DFT results

With DFT (r2SCAN), we obtain for Si-terminated NiSi2(111)/Ta-terminated TaN(0001) (WC type) coincidence interface with P on the Ni site (site of lowest segregation energy, one solute atom per 0.88 nm², near-coincidence match of 7:12 surface cells, in-plane rotation 10.9°, misfit accommodated by straining TaN -1% and -1%) (remark: an idealized interface, with no sites tried inside the TaN) a distance from the P solute to the nearest Si atom of 2.26 Å, a distance from the P solute to the nearest Ta atom of 2.45 Å, a distance from the P solute to the nearest Ni atom of 3.09 Å, a q_Bader of the P solute of -1.34 e and a Voronoi cell volume of the P solute of 14.9 Å^3.